Calculated properties

Experiment gives Ca2SiO4 (β, P21/c) a density of 3.28 g/cm³ (293 K).
Q: What does DFT (r2SCAN) give for K2NiF4-type Ca2SiO4?
A: The crystal density is 3.86 g/cm3, the decomposition energy ΔEd (compound minus competing phases) is 153 meV atom⁻¹ and the cohesive energy is 6.06 eV per atom.

Q: What does G0W0@r2SCAN give for BOF (Pca21) (start: r²SCAN)?
A: The lowest direct r2SCAN+G0W0 bandgap is 13.46 eV and the smallest vertical gap minus band gap by single-shot GW on r2SCAN orbitals is 0.00 eV.

Task: estimate the r2SCAN+rVV10 result for Ta2Nb2SiTe4 (C2/m) (NSP calculation).
Answer: heat of formation -0.6 eV per atom

Q: What does r2SCAN+U give for MnF3 (C2/c)?
A: The theoretical minimum direct band gap is 0.65 eV.

Q: What does DFT (r2SCAN) give for RaSrSnO4 (C2/m)?
A: The atomic volume is 16 A^3/atom.

Q: What does r2SCAN+U give for TlFeO2 (I-42d)?
A: The net magnetization is 0.0 μB per atom.

Task: estimate the DFT (r2SCAN) result for Pb2CuGe2O7 (C2/c).
Answer: crystal density 6.38 g/cm3 and cohesive energy 4.54 eV per atom

Task: estimate the r2SCAN+U result for Rb4Mn3F11 (P4/mmm).
Answer: atomic volume 17 A^3/atom

Task: estimate the DFT (r2SCAN) result for CuInCl4 (P-42c).
Answer: atomic volume 27 A^3/atom

Task: estimate the hybrid DFT (HSE06) result for KCdInAs2 (I-4m2).
Answer: theoretical VBM–CBM gap 0.5 eV

Task: estimate the DFT (r2SCAN) result for Cu2FeSiSe4 (I-42m).
Answer: heat of formation -0.4 eV per atom

Q: What does DFT (PBE) give for ZrIBr (R-3m)?
A: The exfoliation energy is 0.60 meV/Å^2.

Task: estimate the DFT (PBE) result for V6RhGa (Pm-3) (NSP calculation).
Answer: atomic volume 14 A^3/atom

Q: What does r2SCAN+rVV10 give for TlB3O6 (C2)?
A: The heat of formation is -2.1 eV per atom.

Task: estimate the DFT (r2SCAN) result for Li7Si2O6(AsO4) (P21).
Answer: atomic volume 10 A^3/atom

Q: What does DFT (PBE) give for AuUSe (P4/nmm)?
A: The maximum local magnetic moment is 2.41 μ_B, the magnetization is 0.51 T, the absolute value of the spin polarization at EF is 85 % and the FM stabilisation energy against the most favourable competing order is 47 meV per magnetic atom.